GeO₄V (Cmmm) | r2SCAN+U | calculated minimum direct energy gap 1.38 eV
In₂Rh₂Sn (P-3m1) | G₀W₀@r2SCAN | G0W0 quasiparticle lifetime of electrons 2 eV above the Fermi level 12.5 fs | electron IMFP at 2 eV (G0W0) 8.1 nm | electron IMFP at 5 eV (G0W0) 2.83 nm | quasihole lifetime at 2 eV from one-shot GW 5.4 fs | hot-hole inelastic mean free path λh at 2 eV from one-shot GW 1.1 nm
N₂SeTh₂ (P-3m1) | DFT-r2SCAN | ρ 9.32 g cm⁻³ | ΔE vs. competing phases -305 meV/atom | E_coh per atom 7.00 eV per atom; vs lab value: density 9.43 g/cm³ (Ce2O2S type, X-ray density, X-ray diffraction)
GeIn₂S (I-42d) | Boltzmann equation in r2SCAN | coherence fraction κC/(κP + κC) at 300 K from r2SCAN BTE calculations 1.53 % | r2SCAN Boltzmann-transport lattice thermal conductivity anisotropy (highest/lowest direction) at 300 K 1.05 | lattice contribution to the thermal conductivity along the least conducting axis at 300 K, calculated by solving the BTE with the r²SCAN functional 7.77 W/mK | average phonon broadening relative to mode frequency at 300 K from the BTE with the r2SCAN functional 1.02 % | directionally averaged lattice contribution to the thermal conductivity at 300 K (DFT, r2SCAN) 8.02 W/mK
Ga2Te5 (I4/m) | r2SCAN+rVV10 | ρ 5.87 g cm⁻³ | ΔE vs. competing phases -15 meV/atom | E_coh per atom 2.94 eV per atom; vs lab value: density 5.85 g/cm³ (tetragonal)
Co₃Sn₆V₃Y (P6mm) | DFT-r2SCAN (remark: the magnetic order is undecided) | net spin moment 0.00 μB per atom
B₂BaO₇Sb₂ (Pnma) | DFT-r2SCAN | net spin moment 0.00 μB per atom
In₃PTe₃ (Pmn2₁) | QSGW with the vertex | bandgap Eg (QSGW + vertex) 0.86 eV | minimum direct band gap from QSGW with vertex corrections 0.86 eV
ScTe₂ (Immm) | r2SCAN+rVV10 | Λ50 at 300 K (phonon BTE, r2SCAN) 21.1 nm | four-phonon scattering fraction for heat-carrying modes at 300 K from the Boltzmann transport equation with r2SCAN 5.5 %
MnO₄V₂ (Fd-3m) | DFT-r2SCAN | calculated energy gap 0.22 eV
WSeCl3 (C2/m) | DFT-HSE06 | volume per atom 29.7 Å^3/atom
Ba₅I₄Si (I4/m) | DFT-r2SCAN | modulus of rigidity (G) 11 GPa | Young's modulus E 30 GPa